Calculated properties

Task: estimate the hybrid DFT (HSE06) result for CH substituting for Se in freestanding monolayer 2H-WSe2 (remark: depends on the cell's size; a lower bound, as the guest's own compounds aren't counted; not checked against measurements).
Answer: neutral formation energy, W-rich, with C from graphite and H from H2 gas 1.30 eV and neutral formation energy, Se-rich, with C from graphite and H from H2 gas 2.27 eV

Task: estimate the scalar-relativistic MP2 result for an isolated pair of neutral Rb and Sb atoms (lowest electronic state found, relative to the separate atoms) (remark: not checked against measurements).
Answer: V(r = 1.5 Å) 36.61 eV, V(r = 1.6 Å) 25.53 eV, V(r = 1.8 Å) 12.55 eV, V(r = 2 Å) 6.317 eV, V(r = 2.2 Å) 3.278 eV and V(r = 2.4 Å) 1.791 eV